First-principles data

formula; space group; case; method; remark; result; experiment
CuAu-ordered InCuS2; P-4m2; point defect Re_In, 1 in every 8 substituted; hybrid DFT (HSE06); doubtful; calculated max. energy gap near EF 0.735 eV; undoped InCuS2 (chalcopyrite, I-42d): band gap 1.5 eV
VNb3Ta2C3; P3m1; -; GAM; -; density of states within about 0.4 eV of the Fermi energy 0.433 states/eV per atom; -
AlF3; Pm-3m; Ga substituting for Al, 1 in 16; hybrid DFT (HSE06); -; "calculated max. energy gap near EF 9.696 eV; calculated occupied-unoccupied gap 9.696 eV"; undoped AlF3 (R-3c): band gap 11.0 eV (approximate value)
NbHf4N4; I4/m; -; DFT (r2SCAN); -; "length of lattice vector a 7.050 Å; c-axis lattice parameter 4.551 Å; calculated density 12.67 g/cm^3; mean nearest-neighbour distance 2.213 Å; closest atom–atom distance 2.208 Å"; -
Pt3TeS2Se3; Cm; freestanding sheet, 2 layers thick; HSE12; -; calculated band gap 1.26 eV; -
AuPt3Sb8; R-3; -; DFT-PBEsol; -; "density of states within about 0.4 eV of the Fermi energy 0.308 states/eV per atom; arithmetic mean of the Voigt and Reuss shear moduli 51.66 GPa; Young's modulus (Voigt–Reuss–Hill average) 134.0 GPa; C11 173.3 GPa; C12 71.92 GPa; C13 82.79 GPa"; -
MgHg2Te3; Cc; (010) surface, 13.7 Å film; r2SCAN+D3(BJ); -; calculated minimum vertical band gap 1.180 eV; -
Ca2RhIn3; P63/mmc; (10-10) surface, 5.1 Å film; DFT-PBEsol; -; work function Φ 3.13 eV; -
Zn3ZrHfSc; I4/mmm; -; DFT-PBEsol; -; calculated band gap 0.00 eV; -
NbTe5; Cmcm; neutral Te-on-Nb antisite, 36-atom cell; rVV10; -; density of states within about 0.4 eV of the Fermi energy 0.512 states/eV per atom; -
Ga2Si2O7; P21/c; (010) surface, 14.1 Å film; BEEF-vdW; -; ionization energy 8.05 eV; -
V2TaHfGe2; P4mm; point defect Zr_Hf, 1 in every 4 substituted; r2SCAN+D3(BJ)-ATM; -; substitution energy E_sub -0.14 eV; -
LaTlSeTe; R3m; (11-20) surface, 11.2 Å film; hybrid DFT (HSE06); -; γ_surf 0.51 J/m2; -
CoAl5; P-3m1; (10-10) surface, 7.3 Å film; DFT (r2SCAN); doubtful; spin polarisation near the Fermi level -3.38 %; -
Sn4AgIr3Sr2; P-4m2; neutral point defect Ag_Sn (site 1 of 3), relative to the pure elements, supercell of 30 atoms; DFT-PBEsol; -; defect formation energy 1.54 eV; -
Ti2S3; R-3; point defect Co_Ti (site 2 of 3), 1 in every 12 substituted; DFT-PBEsol; -; "density of states within about 0.4 eV of the Fermi energy 0.602 states/eV per atom; spin polarisation near the Fermi level 0.83 %; highest spin magnetic moment among all atomic sites 1.370 Bohr magnetons"; -
Mo5WTa2N8; P3m1; -; PET-MAD-S 1.6 (machine-learned potential); -; incompressibility 268 GPa; -
Ba4Mg3Cd; Im-3m; -; DFT (r2SCAN); -; "vL (polycrystal) 2.955 km s⁻¹; isotropic aggregate VS 1.737 km s⁻¹; Debye temperature ΘD from the average sound velocity 166.3 K"; -
SbTeSe; C2/m; (100) slab, d_slab = 12.5 Å; DFT (r2SCAN); -; γ_surf 0.23 J/m2; -
InTi3; Pm-3m; point defect Au_In, 1 in every 8 substituted; PET-MAD-S 1.6 (machine-learned potential); -; substitution energy E_sub -0.15 eV; -
Ba5SSe4; Immm; -; hybrid DFT (HSE06); -; volume per atom 35.8 Å³/atom; -
BiInTl2Br6; R3; point defect I_Br (site 2 of 2), 1 in every 18 substituted; DFT (LDA); doubtful: it includes the strain energy of another functional's geometry; substitution energy E_sub 0.34 eV; -
InAl3P2Sb2; C2; -; DFT (r2SCAN); -; electron band mass 0.36 m0; -
Hf5ZrRu6; Cmmm; neutral Zr-on-Hf antisite (site 3 of 3), 36-atom cell, from the pure elements; DFT (r2SCAN); -; defect formation energy 0.28 eV; -